Simulation summary

formula	symmetry	system	observed	method	remark	surface formation energy [J m-2]
Cu₅Ni(010) slab	C2/m, No. 12	3.6 Å thick film	-	DFT-PBE	-	1.62
CaMg	Cmmm	(100) surface, 5.9 Å film	-	MACE-MPA-0 (machine-learned potential)	-	0.57
Al₂GaN₂As(100) slab	P2₁, No. 4	5.2 Å thick film	-	DFT-PBE	-	0.70
NiRhAs(001) slab	P4/nmm, No. 129	12.2 Å thick film	-	DFT-PBEsol	-	1.71
MoTiC(112̄0) slab	P3m1, No. 156	6.0 Å thick film	-	DFT-PBE	-	3.02
Zr2CoP	P21/m	(010) surface, 3.6 Å film	-	RPBE	doubtful: it includes the strain energy of another functional's geometry	1.89
MnCoB2	Pmn21	(100) surface, 4.5 Å film	-	DFT-PBEsol	-	3.43
Ge(0001) slab	P6₃/mmc, No. 194	7.4 Å thick film	Ge (Fd-3m): surface energy = 1.06 J/m² ({111} implied)	PET-OMAD-S (machine-learned potential)	-	0.43
Ta2O5	Cmmm	(010) surface, 13.0 Å film	-	SevenNet-0 (machine-learned potential)	-	0.61
Au₄V(110) slab	I4/m, No. 87	4.6 Å thick film	-	rSCAN	doubtful: it includes the strain energy of another functional's geometry	1.06
BAlAsSb(112̄0) slab	P3m1, No. 156	5.6 Å thick film	-	DFT-PBEsol	-	0.10
ordered W₀.₂₅Mo₀.₇₅C(100) slab	Imm2, No. 44	7.2 Å thick film	-	MACE-MPA-0 (machine-learned potential)	-	3.42
body-centered cubic Ta(110) slab	-	18.6 Å thick film	Ta (Im-3m): mean surface energy = 2.5 J/m² (solid at melting point)	DFT-PBE	doubtful: it includes the strain energy of another functional's geometry	2.35
dhcp Co(0001) slab	-	9.9 Å thick film	Co (phase not stated): mean surface energy = 2.282 J/m² (high temperature, printed temperature unit doubtful)	DFT-PBEsol	-	2.48
α-AlLiO₂(112̄0) slab	-	8.5 Å thick film	-	DFT-PBEsol	doubtful: it includes the strain energy of another functional's geometry	2.15
ordered Ga₀.₆Al₀.₄P₀.₈As₀.₂(010) slab	Cm, No. 8	7.8 Å thick film	-	MACE-MPA-0 (machine-learned potential)	-	0.72
CsCl-type RhMn(110) slab	-	16.9 Å thick film	-	PW91	doubtful: it includes the strain energy of another functional's geometry	2.11
Fe(001) slab	Fm3̄m, No. 225	15.4 Å thick film	Fe (δ, Im-3m): mean surface energy = 1.91 J/m² (at melting point, in argon, zero creep)	PET-OMat-S (machine-learned potential)	-	2.59
MnLiAs(100) slab	P4/nmm, No. 129	5.7 Å thick film	-	DFT-PBEsol	not the ground state	0.83
tetragonal GeS₂(110) slab	I4̄2d, No. 122	13.8 Å thick film	-	PBEsol+D3(BJ)	doubtful: it includes the strain energy of another functional's geometry	0.79
NiPtFe₂(110) slab	Pmmm, No. 47	8.5 Å thick film	-	PET-OMat-S (machine-learned potential)	-	1.87
Al₅Ni₄Co(110) slab	P4/mmm, No. 123	4.0 Å thick film	-	DFT-PBEsol	-	2.01
low cristobalite (SiO₂)	-	(001) face, 12.4 Å thick film	SiO2 (amorphous): mean surface energy = 0.259 J/m² (296 K, surface in air, HF solution calorimetry)	DFT-PBE	-	1.89
zinc-blende AlP(110) slab	-	5.8 Å thick film	-	DFT-PBE	doubtful: it includes the strain energy of another functional's geometry	0.95
MgCdSSe	R3m	(11-20) surface, 8.3 Å film	-	DFT-PBEsol	-	0.46
TiSiC2	P3m1	(11-20) surface, 9.7 Å film	-	PET-MAD-S 1.6 (machine-learned potential)	-	2.12
Ni₂Fe₃(0001) slab	R3̄m, No. 166	8.1 Å thick film	-	PET-OMat-S (machine-learned potential)	-	2.22
B2 AuMg(110) slab	Pm3̄m, No. 221	11.5 Å thick film	-	DFT-PBE	doubtful: it includes the strain energy of another functional's geometry	0.80
orthorhombic BaF₂(010) slab	Pnma, No. 62	4.1 Å thick film	BaF2 (Fm-3m): surface energy = 0.28 J/m² (single crystal, solid-vapour)	PET-MAD-S 1.6 (machine-learned potential)	-	0.50
Ga₃As₂Sb(100) slab	I4̄m2, No. 119	10.3 Å thick film	-	MACE-MPA-0 (machine-learned potential)	-	0.50
B₂AlAsSb₂(112̄0) slab	P3m1, No. 156	7.6 Å thick film	-	DFT (r2SCAN)	doubtful: it includes the strain energy of another functional's geometry	0.96
TaCr₃CN₃(112̄0) slab	P3m1, No. 156	4.1 Å thick film	-	DFT-PBEsol	doubtful	2.76